optB88-vdW predicts that tetragonal C₄CrTi₄ in I4/m, no. 87 has a magnetic moment per atom of 0.23 Bohr magnetons per atom. r²SCAN gives hexagonal CoSn in P6₃/mmc, no. 194 a density ρ of 8.832 g cm⁻³, a nearest-neighbor distance averaged over all atoms of 2.576 Å, a lattice parameter along the a axis of 3.853 Å, a unit-cell edge length c of 5.195 Å and an avg. NN distance at the Co site (6 neighbors) of 2.576 Å. GGA-PBEsol predicts that monoclinic As₂Ta in C2/m, no. 12 has a calculated band gap of 0.00 eV. HSE gives rhombohedral perovskite GaLaO₃ a calculated direct band gap of 5.574 eV. Experimentally, GaLaO3 (orthorhombic perovskite, Pnma) has a band gap of 4.4 eV.